Calculated properties

the surface reaction N(CH3)2(ads) + O(ads) → CH3NCH2(ads) + OH(ads) on Mo(110) was studied in RPBE//rev-vdW-DF2 (remark: a lower path, on which other bonds change too, may exist), where its activation energy relative to the separately adsorbed reactants equals 1.44 eV.
Within r2SCAN+rVV10//rev-vdW-DF2, the surface reaction CH3C(O)CHCHCHC(ads) + O(ads) → CH2C(O)CHCHCHC(ads) + OH(ads) on Rh(211) (remark: the same calculation in rev-vdW-DF2 missed its lab check; the barrier may be too low, as DFT didn't follow the whole path; the slab's lower magnetic state isn't used) is found to have an activation energy relative to the separately adsorbed reactants of 1.30 eV.